DFT results

Formula; Space group; Theory; Result
Cs₃NaIrO₆; R-3c, No. 167; r2SCAN; Ir spin moment magnitude (with SOC) 0.22 μB
Cu₂AuF₈; P-1, No. 2; r2SCAN+rVV10; "Cu spin moment magnitude (with SOC) 1.01 μB; total ms (with SOC) 2.99 μB per formula unit"
pyrochlore iridate Y₂Ir₂O₇; -; r2SCAN; "Ir spin moment magnitude (with SOC) 0.33 μB; total ms (with SOC) 1.29 μB per formula unit"
SrIrTeO₆; P312, No. 149; r2SCAN; Ir spin moment magnitude (with SOC) 0.36 μB
ZnIrF₆; R-3, No. 148; r2SCAN; "Ir spin moment magnitude (with SOC) 0.05 μB; total ms (with SOC) 0.11 μB per formula unit"
Tl2IrF6; I4/mmm; r2SCAN; Ir spin moment magnitude (with SOC) 0.08 μB
double perovskite La₂ZnIrO₆; -; r2SCAN; "Ir spin moment magnitude (with SOC) 0.13 μB; total ms (with SOC) 0.22 μB per formula unit"
Na₃Tl₃IrO₈; R-3m, No. 166; r2SCAN; "Ir spin moment magnitude (with SOC) 0.07 μB; total ms (with SOC) 0.16 μB per formula unit"
Li₂CaIrCl₈; P-1, No. 2; r2SCAN+rVV10; Ir spin moment magnitude (with SOC) 0.26 μB
Sr₂MgPuO₆; P2₁/c, No. 14; r2SCAN+U; "Pu spin moment magnitude (with SOC) 0.04 μB; total ms (with SOC) 0.00 μB per formula unit"
NaLiIrCl₆; P-31c, No. 163; r2SCAN; "Ir spin moment magnitude (with SOC) 0.07 μB; total ms (with SOC) 0.13 μB per formula unit"
Cs₂IrF₆ (caesium hexafluoroiridate(IV)); P-3m1, No. 164; r2SCAN; Ir spin moment magnitude (with SOC) 0.05 μB
Li2MgIrO4; P2/m; r2SCAN; "Ir spin moment magnitude (with SOC) 0.35 μB; total ms (with SOC) 0.78 μB per formula unit"
Ba3ZnIr2O9; P63/mmc; r2SCAN; Ir spin moment magnitude (with SOC) 0.31 μB
SnIrO₄; Cmmm, No. 65; r2SCAN; Ir spin moment magnitude (with SOC) 0.31 μB
VWO₄; Cmcm, No. 63; r2SCAN+U; "V spin moment magnitude (with SOC) 1.54 μB; W spin moment magnitude (with SOC) 0.47 μB; total ms (with SOC) 2.98 μB per formula unit"
Ag₂IrCl₈; C2/m, No. 12; r2SCAN+rVV10; "Ir spin moment magnitude (with SOC) 0.35 μB; total ms (with SOC) 0.74 μB per formula unit"